Simulation summary

Q: What does B2GP-PLYP-D3(BJ)//ωB97X-D3(BJ) give for the gas-phase dissociative ionization e⁻ + RhCp(vtms)(CO) → RhCp(CO) + SiMe3(vinyl)⁺ + 2 e⁻ (vtms: vinyltrimethylsilane) (remark: not checked against measurements; a ground state's spin is unsure)?
A: The thermochemical threshold energy at 0 K is 11.47 eV.

Q: What does ωB97M-V//ωB97X-D3(BJ) give for the gas-phase dissociative ionization e⁻ + Ti(OMe)3(OSiMe3) → Ti(OMe)2(OSiMe3)⁺ + OCH3 + 2 e⁻ (remark: not checked against measurements)?
A: The thermochemical threshold energy at 0 K is 10.59 eV.